Simulation summary

Calculations on TiN(100) [Fm-3m]/ZrOS(100) [P213] with r²SCAN+rVV10 with HSE06 band edges (remark: this method failed a lab check: a barrier's change between two metals on one substrate) yield an electron barrier of 0.868 eV and a hole barrier of 2.61 eV.

With r²SCAN+rVV10 with HSE06 band edges, we obtain for Ag3Sn(001) [Pmmn]/TeO3(10-11) [R-3c] (remark: this method failed a lab check: a barrier's change between two metals on one substrate) an electron barrier of -0.205 eV and a hole barrier of 3.35 eV.